Formula	Symmetry	Method	Result
SrWON$_2$	P1	r2SCAN	hole mass (at 24° from the normal to the bc plane) 0.64 m_e; hole mass (at 28° from the normal to the ac plane) 0.82 m_e; hole mass (along [111]) 38 m_e
LaCoNi	Imma	r2SCAN	bulk modulus 84 GPa